Computed values

Q: What does PET-MAD-S 1.6 (machine-learned potential) give for Mg3ScAg4 (Im-3m)?
A: The formation energy from the elements is -0.20 eV/atom.

Task: estimate the SevenNet-l3i5 (machine-learned potential) result for In2AlN3 (R3).
Answer: formation energy from the elements -0.38 eV/atom

Task: estimate the MACE-MPA-0 (machine-learned potential) result for Co4IrSi10 (C2/m, no. 12).
Answer: formation energy from the elements -0.48 eV/atom

Q: What does rSCAN give for Tl2PbSe3 (C2/m) (remark: doubtful: it includes the strain energy of another functional's geometry)?
A: The formation energy from the elements is -0.43 eV/atom.

Task: estimate the PET-MAD-S 1.6 (machine-learned potential) result for ordered ZnGe0.5Si0.5N2 (Pc, no. 7).
Answer: formation energy from the elements -0.68 eV/atom

Task: estimate the DFT-PBE result for La7Pd3 (P6_3mc, no. 186).
Answer: formation energy from the elements -0.51 eV/atom

Q: What does DFT-PBEsol give for MnFeSb (P-62m)?
A: The formation energy from the elements is 0.16 eV/atom.

Task: estimate the r2SCAN+D4 result for InNa2AgO2 (I4mm, no. 107).
Answer: formation energy from the elements -0.93 eV/atom

Q: What does DFT-PBEsol give for VMoSi2 (Pmmm, no. 47)?
A: The formation energy from the elements is -0.26 eV/atom.

Task: estimate the PBE+D3 result for ordered InGa0.5Al0.5Se3 (R3, no. 146).
Answer: formation energy from the elements -0.58 eV/atom

Task: estimate the DFT-r2SCAN result for HfSSe (P3m1, no. 156) (P3m1 atomic arrangement with 38% mixed pairs) (remark: doubtful: it includes the strain energy of another functional's geometry).
Answer: formation energy from the elements -1.68 eV/atom

Q: What does revTPSS give for ordered In1.5Ga0.5S3 (R3, no. 146)?
A: The formation energy from the elements is -0.56 eV/atom.